Crystal	Space group	System	Functional	Result
ordered Mg₀.₈Zn₀.₂S	R3m, No. 160	-	HSE03	calculated smallest direct gap 3.648 eV
In3Al2B3P8	P222	-1% biaxial strain in the (010) plane	HSE06	calculated smallest direct gap 1.142 eV
P₃Cl₁₄Br	I4/m, No. 87	-	HSE06	calculated smallest direct gap 2.892 eV
gamma-cesium lead iodide	Pnma, No. 62	+1.5% biaxial strain in the (001) plane, other dimensions held	HSE06	calculated smallest direct gap 3.307 eV
C₆H₁₄O₅	C2, No. 5	at 4.5 GPa	mBEEF	calculated smallest direct gap 7.159 eV
BAlN2	Pca21	-3% biaxial strain in the (001) plane	TPSS	calculated smallest direct gap 5.024 eV
BaAl4Se7	C2/c	-	HSE06	calculated smallest direct gap 2.740 eV
Hf4ZrTiS2Se10	P1	+3% biaxial strain in the (001) plane	r²SCAN+D3(BJ)	calculated smallest direct gap 0.632 eV
Sn₂TiGe₃Se₁₂	P1, No. 1	-	r2SCAN	calculated smallest direct gap 1.223 eV
CaPS₃	R-3, No. 148	+1.5% uniaxial strain along [1-100]	MS0	calculated smallest direct gap 3.530 eV
C₂₀H₁₆Br₂	P-1, No. 2	-1.6% biaxial strain in the (001) plane	HSE06+D3	calculated smallest direct gap 4.323 eV; strain energy per atom 0.580 meV per atom; direction-averaged in-plane stress σip (positive for tension) -0.317 GPa
TiSiO₄ (titanium orthosilicate)	Cmmm, No. 65	-	PBE0	calculated smallest direct gap 3.343 eV
ordered In₀.₇₅Ga₀.₂₅Se	P3m1, No. 156	-0.8% uniaxial strain along [11-20]	r²SCAN+D3(BJ)	calculated smallest direct gap 0.839 eV
Sr3PbSn2O9	P-3m1	-	HSEsol	calculated smallest direct gap 2.024 eV
CdSnMg₂O₄	Pmm2, No. 25	-	HSE06	calculated smallest direct gap 2.171 eV
Al₃Ga₃S₆TeSe₂	Cm, No. 8	+1% biaxial strain in the (001) plane	r2SCAN	calculated smallest direct gap 1.161 eV